Computed values

LiTeOF5 (P1); r2SCAN+rVV10; B0 25 GPa
Hf2Ti3Sn4N3 (R3m); DFT (r2SCAN); B0 131 GPa
monoclinic BiPb₂NaSe₄ (C2/m); r2SCAN+rVV10; B0 43 GPa
tetragonal Pt₂Pd₅Ni (P4/mmm); DFT (r2SCAN); B0 206 GPa
orthorhombic IrOsY (Imma); DFT (r2SCAN); B0 217 GPa
triclinic Na₃Li₁₂ScV₁₅O₄₈B (P1); DFT-PBEsol; B0 31 GPa
monoclinic Cs₂GeTeS₂ (C2/m); r2SCAN+rVV10; B0 16 GPa
rhombohedral silver bismuth telluride (R-3m); r2SCAN+rVV10; B0 56 GPa
Cu5AlS4 (I-4); DFT (r2SCAN); B0 50 GPa
cubic InAg₂Nd (Fm-3m); DFT (r2SCAN); B0 79 GPa
hexagonal MoTiC₂ (P6₃/mmc); DFT (r2SCAN); B0 314 GPa
monoclinic ZrBeI₆ (Cm); DFT (r2SCAN); B0 8 GPa